NiAg₃ intermetallic (space group Cmmm, No. 65) | PBEsol (remark: doubtful) | D(E) averaged from about 0.2 eV below to about 0.2 eV above EF 0.590 states/eV per atom | ⟨vF⟩ 4.654 10⁵ m/s
ordered Hf₀.₂₅Ti₀.₇₅N (space group Pm-3m, No. 221) | WC | D(E) averaged from about 0.2 eV below to about 0.2 eV above EF 0.423 states/eV per atom